compound; space group; theory; remark; result
Ni8Sn7GeB16O48; R-3; r2SCAN+U; -; "shear modulus 94 GPa; elastic modulus (E) 239 GPa"
In5Sc3O12; Ia-3d; r²SCAN; -; "calculated density 5.88 g/cc; energy relative to competing phases 297 meV per atom; atomisation energy per atom 5.21 eV/atom"
Sn4Sr4O11; P1; G0W0 with the Bethe-Salpeter equation (from r2SCAN); estimated for the indirect exciton, with the direct one at 2.20 eV; calculated Eg^opt (G0W0+BSE) 2.07 eV
Cu24Sn3RuW4S32; I-42m; HSE06; -; calculated VBM–CBM gap 0.50 eV
Ag2TeBr6; P21/c; HSE06; -; calculated VBM–CBM gap 2.71 eV
Sn2Ga10O19; Cmc21; HSE06; -; "calculated smallest direct gap 2.86 eV; calculated Eg^SOC 2.86 eV; calculated density 5.14 g/cc; energy relative to competing phases 81 meV per atom"
Cr2B (dichromium boride); I4/mcm; PBEsol; -; magnetic moment per atom 0.00 Bohr magnetons per atom
Pb5Ca6; Immm; r2SCAN+rVV10; -; heat of formation -0.63 eV/atom